Calculated properties

crystal, symmetry, case, method, remark, result
isolated ZnO(0001) slab of 7 cation planes built from the P6_3mc wurtzite phase, -, "2×2 cell, with 2 × (OH⁻ added on the positive face and H⁺ added on the negative face), doped with 1 In for Zn and 1 N for O per 36 Å² cell, dopants in the outermost cation layer at the polarization's negative face", one-shot HSE06 on r2SCAN+rVV10 orbitals and geometries, not checked against measurements, solution energy (taking up bixbyite In2O3 and NH3 and giving off wurtzite ZnO and H2O) 0.981 eV per In
Mn substituting for Si at the (114)[1-10] symmetric tilt grain boundary in C11b MoSi2, -, one solute atom per 0.81 nm², GGA-PBEsol, not checked against measurements; the fracture surfaces are metastable, "Δ(2γ_int) per solute atom in the Rice-Wang model, solute at its most stable site on either fracture surface (negative = embrittling) 1.42 eV"
gas-phase addition reaction of RuOF₄ with HF giving Ru(OH)F₅, -, -, ωB97M-V//ωB97X-D3(BJ), not checked against measurements; spin-contaminated, activation enthalpy at 298 K relative to the separated reactants on the triplet surface 122.7 kJ/mol
"indium gallium oxide (amorphous, 3 In per 1 Ga)", -, "O atom (bonded to 3 In and 1 Ga; 3.58 Å from the defect) at an O vacancy holding one H (charge -1; as H on metal; the missing O was bonded to 3 In and 1 Ga; nearest metals In at 1.9 Å, In at 2.0 Å, Ga at 2.1 Å, In at 2.7 Å and Ga at 3.7 Å)", LAK on r2SCAN geometries, "such values missed their lab check; a learned potential made the glass; it may ionize in a larger cell; metals trap two of the electrons, and in HSE06 such forms are almost never as stable as charge +1", oxygen-17 quadrupolar coupling C_Q 1.57 MHz
"rearranged form of amorphous SiO2 with free OH, then modified (added HCl: 4.1 per nm²)", -, "recoil ejection of SiCl2 from the surface, kick along the outward normal to the group SiCl2 as a whole, which has 2 Si-O bonds to the surface and whose Si lies 1.29 Å below the highest atom, 1.45 nm² cell at 0 K", r2SCAN molecular dynamics, not checked against measurements; a learned potential made the glass, estimated final outward KE of escaped SiCl₂ following a recoil of 32.21 eV 11.99 eV; estimated final outward KE of escaped SiCl₂ following a recoil of 35.39 eV 18.79 eV
Zn atom occupying an Pd site in amorphous Pd₈₀Si₂₀, -, arithmetic mean over sites, PBEsol on r2SCAN geometries, not checked against measurements; a learned potential made the glass, substitution energy relative to bulk Zn and bulk Pd -0.14 eV
a shorted capacitor of wurtzite Al0.86B0.14N (0001) between MoSi2(110) electrodes, -, "8 cation planes thick, ordered alloy with zigzag chains of the rarer cation, tetragonal MoSi2 strained to fit the film, abrupt single-domain model, at the interface that the polarization points toward", r2SCAN+rVV10, not checked against measurements; an electrode reconstructed, areal density of contacts between aluminum in the film and silicon in the electrode 9.0 per nm²; shortest Al(film)–Si(electrode) distance 2.52 Å; average Al(film)–Si(electrode) bond length 2.64 Å; areal density of contacts between nitrogen in the film and molybdenum in the electrode 1.8 per nm²; shortest N(film)–Mo(electrode) distance 2.52 Å; average N(film)–Mo(electrode) bond length 2.52 Å
otherwise clean (110)-oriented InAs surface, -, "reaction CH3* → CH2* + H* (decomposition of an adsorbed fragment; the group's H moves to a surface As atom that is bonded to its site, and its C atom bonds to a surface In atom that is two bonds from its site) at two bonded surface atoms (In-CH3 and As-H), 1.57 nm² supercell", HSE06-D3(BJ)//r2SCAN+rVV10, r2SCAN+rVV10 missed its lab check on barriers, "activation barrier 3.47 eV; reverse barrier height Eb,rev 1.49 eV"
B on Si's site with added H near the interface of pseudomorphic Si0.75Ge0.25 on Si(001), -, "0.7 Å deep in Si₀.₇₅Ge₀.₂₅, measured from interface 1", HSE, one site in one model; not checked against measurements, "Eb (>0 bound) vs. interstitial H at 8.3 Å in Si₀.₇₅Ge₀.₂₅, EF = E_VBM(Si₀.₇₅Ge₀.₂₅) 0.88 eV; Eb (positive = bound) vs. H_i at 8.3 Å depth in Si₀.₇₅Ge₀.₂₅, EF = (EV + EC)/2 of Si₀.₇₅Ge₀.₂₅ 0.88 eV; energy gained by moving H from an interstitial site 8.3 Å into Si₀.₇₅Ge₀.₂₅ to the bound site, EF at the conduction-band edge of Si₀.₇₅Ge₀.₂₅ -0.03 eV"
reaction Ti(N(CH3)2)2Cl2* → Ti(CH3NCH2)(N(CH3)2)Cl2* + H* on Al-terminated γ-TiAl(110) precovered with 3.7 N(CH3)2 per nm², -, supercell area of 1.37 nm², harmonic transition-state theory on rev-vdW-DF2, "this method missed its lab check on clean surfaces' barriers; the program warned about an electronic state; no saddle was found on the path; may be too fast, as any rise to the separated fragments isn't counted", "lg(k_fwd/s⁻¹) at 200 °C -2.7; lg(k_fwd/s⁻¹) at 300 °C 0.3; lg(k_fwd/s⁻¹) at 400 °C 2.4; common logarithm of the reaction probability per surface collision from the gas phase at 300 °C, layer blocking not included -12.8"
CH₂N* → CH₂* + N* step on a θ-CuAl₂(101) slab with mixed Al/Cu termination, -, -, harmonic transition-state theory on rev-vdW-DF2, this method missed its lab check on barriers, lg(k_fwd/s⁻¹) at 200 °C 0.4; lg(k_fwd/s⁻¹) at 300 °C 2.7; lg(k_fwd/s⁻¹) at 400 °C 4.4
GaN(0001) with three Cl for every four top Ga atoms, -, "etch step *GaCl2 + *N + HF(g) + HF(g) → *GaCl2-F + *N-H + HF(g), where F is shared with Ga and Ga (HF splitting its H-F bond over GaCl2 and N, with a second HF as the proton's relay), 1.05 nm² supercell", rev-vdW-DF2//r2SCAN+rVV10, not checked against measurements; a higher saddle may lie on the way; other bonds change too; the polar slab has an unscreened field; the product isn't quite the equation's; the saddle covers only a later part of the step; the saddle covers only part of the step, reverse activation energy from an intermediate 0.72 eV
Cu(111) (clean surface), -, "C atom (bonded to 3 H and Si; one of 2 alike) of intact adsorbed SiH2Me2, at a coverage of 1.14/nm²", RPBE ΔSCF on r2SCAN+rVV10 geometries, "its lab check passed, but had no case like this", "C 1s core-level binding energy (CLBE, Fermi-level reference, aligned to one measured peak) 284.09 eV"
InP (space group F-43m) doped with 6.1×10²⁰ cm⁻³ Tl occupying 3.12% of the In sublattice, -, "periodically repeated neutral impurity, at the pure host's r2SCAN+rVV10 lattice constants, SOC not included", LAK on r2SCAN geometries, not checked against measurements, "M_rms·V_cell for dopant scattering of electrons (q = 0.93 Å⁻¹, states 0.90 eV from Ec) 120 eV Å³"
ordered Ga₀.₈₇₅Al₀.₁₂₅As, "F4̄3m, cubic", "Ca incorporated on the Ga sublattice (Ca_Ga), ordered alloy, 24g site, 4 As neighbours at a mean 2.46 Å", DD-RSH-CAM, "spin-orbit coupling matters here, and is left out; may be too deep; this method missed its lab check", transition level ε(0/−1) measured from the VBM 0.34 eV; transition level ε(0/−1) measured down from the CBM 1.37 eV
H_i near the a-SiO₂/1L-MoS₂ interface, -, "monolayer MoS₂, 0.4 Å from interface 2, O CN = 1 at q = +1, S CN = 1 at q = -1", TASK, one site in one model; one charge is only metastable; includes a wider rearrangement of the stack; the same calculation in HSE06 missed its lab check, ε(+1/-1) − E_VBM (monolayer MoS₂) 1.77 eV
clean rutile TiO₂(110), -, "ordered monolayer of the thiol C11H24S (R-SH → RS* + H*, R = undecyl, H* on a surface anion)", optB88-vdW on rev-vdW-DF2 geometries, "not checked against measurements; sensitive to the slab's thickness; a small difference, which magnifies errors; at one density or more, not every molecule is bonded to the surface; at one density or more, protons moved, so the layer isn't quite the equation's product", energy change per molecule added on taking the packing density from 3.49 to 5.23 per nm² (negative if energy is released) -1.6 eV
alpha-Al2O3, R-3c, "Ca on Al's site next to interstitial H, charge -1, spin 1/2, about C1 symmetry, nucleus: O with 4 Al at 1.86 to 1.98 Å and 1 H at 2.06 Å, 2.06 Å from the atom with the most spin, the lower in isotropic coupling's size of 2 such", HSE, this charge is never the stable one, ¹⁷O A-tensor eigenvalue of smallest magnitude -28.0 MHz; intermediate-magnitude principal value of the ¹⁷O hyperfine tensor -28.1 MHz; ¹⁷O A-tensor eigenvalue of largest magnitude -54.7 MHz; core correction A1c to the ¹⁷O Fermi-contact hyperfine coupling 6.52 MHz
"GaN, layered hexagonal, buckling suppressed by constraint, cation-site dopants Be (8.33%) and Ti (8.33%)", -, "cell and ions relaxed to zero stress, single Ga₄₀Be₄Ti₄N₄₈ SQS cell", r2SCAN+rVV10, -, "effective coordination number of N 3.4; d_mean(N), bond length 1.911 Å"
isolated system of one neutral lanthanum atom and one neutral rhenium atom, -, "spin treatment: unrestricted, state: lowest found", scalar-relativistic CCSD(T), unlike r2SCAN's, excess of α over β electrons at an interatomic distance of 0.8 Å 2; excess of α over β electrons at an interatomic distance of 1.8 Å 0.00; excess of α over β electrons at an interatomic distance of 2 Å 0.00
N solute at the fcc Ir Σ5 (001) twist grain boundary, -, 1 solute atom per 0.74 nm², r²SCAN, this method missed its lab check, "segregation energy at the most stable site, relative to an interstitial site in bulk Ir (negative = favorable segregation) -1.57 eV"
H₃O⁺-assisted cleavage of the Si–N bond by HF in water for the SiF₃-NHBH₂ cluster model of SiBN, -, "3 extra explicit H2O, [preassociated etchant] = 1 M, associative mechanism", DLPNO-CCSD(T)/CBS//B3LYP-D4 plus ωB97M-V/SMD solvation, this method missed its lab check, "reactant-complex free energy at 25 °C, referenced to the free reactants 29.5 kJ/mol; G_rel of the Si–F bond-forming, H-transfer transition state TS1 (25 °C, zero at separated reactants) 46.5 kJ/mol; G(first intermediate, adduct) − G(separated reactants) at 25 °C 36.8 kJ/mol; G_rel of the 2nd TS (H transfer, 25 °C, reference: reactants at infinite separation) 58.7 kJ/mol; ΔG of the second intermediate vs. separated reactants (adduct, 25 °C) 10.0 kJ/mol; relative Gibbs energy of the post-reaction complex (25 °C, separated reactants as zero) -22.2 kJ/mol"
the reaction Mo(C6H6)2* → Mo(cyclo[CCHCHCHCHCH])(C6H6)* + H* on Si-terminated Mo5Si3(110), -, -, harmonic transition-state theory on optB88-vdW//rev-vdW-DF2, the same calculation in rev-vdW-DF2 missed its lab check on barriers, "lg(k_fwd/s⁻¹) at 200 °C 5.1; lg(k_fwd/s⁻¹) at 300 °C 6.4; lg(k_fwd/s⁻¹) at 400 °C 7.3; log10 of the site-normalized backward rate constant in s⁻¹ at unit coverages, 300 °C -10.8; reactive sticking coefficient at 300 °C (log10) -0.3"
amorphous HfF₄ model, -, "ligand transfer F* + HI → I* + HF, which hands I to a top Hf atom (originally bonded to 6 F), 1.39 nm² supercell", ωB97M-V//r2SCAN+rVV10, not checked against measurements; one site of one small amorphous model, "initial-state adsorption energy E_ads (negative values indicate binding) -0.46 eV; ΔEr from isolated reactants to desorbed products 0.30 eV; energy of the adsorbed products relative to the separated reactants, before desorption -0.16 eV; desorption energy of the volatile product 0.46 eV"